Simulation summary

compound, symmetry, case, theory, remark, result
MnFePdNi, "P2/m, #10", -, r2SCAN meta-GGA, not the ground state, mean atomic volume 13.3 Å³ per atom
C16H4Cl4N4, "P-1, #2", -, r2SCAN+D3(BJ), doubtful, m_e* 4.16 m0
MgZn4S4Te, I-4m2, -, DFT (PBEsol), -, m_e* 0.16 m0
orthorhombic YbFeO3, -, -, BEEF-vdW, 4f moments left out, average DOS within approximately ±0.4 eV of the Fermi level 0.613 states/eV per atom; near-E_F spin polarization -57.56 %; maximum site-projected spin moment 2.368 Bohr magnetons
ordered Au2Zn0.5Cd0.5O4, "F-43m, #216", -, r2SCAN meta-GGA, -, density 9.512 g/cm³; mean nearest-neighbour distance 2.130 Å; lattice parameter along the a axis 9.141 Å; mean distance d_avg of the 6 nearest atoms from the Au site 2.197 Å
Co2PdSe4, P-1, C2/m order, SOGGA, -, average DOS within approximately ±0.4 eV of the Fermi level 0.686 states/eV per atom
Ni9ZnAs2, P4/mmm, -, HSE06 hybrid DFT, -, mean atomic volume 11.1 Å³ per atom
TlNiAlF6, "P312, #149", "(0001) biaxial strain, ε_∥ = +3.6%, ε_⊥ = 0", HSE06 hybrid DFT, -, maximum site-projected spin moment 1.809 Bohr magnetons; strain energy E_s 14.38 meV per atom; direction-averaged in-plane stress σ_ip (positive for tension) 4.301 GPa
CrIr3Ru2, "Amm2, #38", -, DFT (PBEsol), -, mean atomic volume 13.3 Å³ per atom
RuNi3Cu3, "I4mm, #107", -, MACE-MPA-0 (machine-learned potential), without LO-TO splitting, highest Γ-point phonon frequency 259 cm^-1
ScNb4Fe5, "P4/mmm, #123", +1.2% axial strain in the [100] direction, DFT (PBEsol), -, c lattice constant 15.19 Å; density 8.242 g/cm³; mean nearest-neighbour distance 2.609 Å; shortest Nb–neighbor distance in the first coordination shell 2.562 Å; distance from Nb to its farthest first-shell neighbor 2.630 Å; average Poisson strain -0.399 %
TaNbCN, "Cm, #8", -, r2SCAN meta-GGA, -, average DOS within approximately ±0.4 eV of the Fermi level 0.293 states/eV per atom; relative energy vs. C2/m ordering -0.413 meV per atom
BeZn3S3Se, "P3m1, #156", -, DFT (PBEsol), -, elastic Debye temperature θ_D 370.6 K
RbPbCl3, "R-3c, #167", with the lattice vectors of RbPbBr3, r2SCAN+SOC, -, m_e* 0.34 m0
Au5NiSb, "P4/mmm, #123", with the lattice vectors of Au5NiAs, r2SCAN meta-GGA, -, mean nearest-neighbour distance 2.763 Å; mean distance d_avg of the 8 nearest atoms from the Sb site 2.786 Å
Ti3ZrNb2GeSi2, "Amm2, #38", -, PET-MAD-S 1.6 (machine-learned potential), without LO-TO splitting, highest Γ-point phonon frequency 394 cm^-1
TiGe, "Cmmm, #65", with the lattice vectors of TiSi, r2SCAN meta-GGA, -, average DOS within approximately ±0.2 eV of the Fermi level 0.476 states/eV per atom
Pd5Al3, "Cmmm, #65", -, PET-MAD-S 1.6 (machine-learned potential), -, ΔH_f -0.84 eV per atom
Mg2VPN4, "Fmm2, #42", -, optB86b-vdW, -, computed energy band gap 0.00 eV
Y2CoCu, "P4/mmm, #123", -, SevenNet-l3i5 (machine-learned potential), not the ground state, mean atomic volume 20.0 Å³ per atom
In3Ga3Sb2As4, "P3m1, #156", -, r2SCAN meta-GGA, -, ΔH_f -0.27 eV per atom
Ge4SPoTe2, "Fmm2, #42", +0.8% isotropic strain within the (001) plane, PET-MAD-S 1.6 (machine-learned potential), -, strain energy E_s 0.815 meV per atom; direction-averaged in-plane stress σ_ip (positive for tension) 0.610 GPa
CoPd5, P-62m, spins up-up-down, r2SCAN meta-GGA, -, net spin moment 0.25 μB per atom
Ti8Fe6IrPt, "I4/mmm, #139", -, r2SCAN meta-GGA, -, ΔH_f -0.38 eV per atom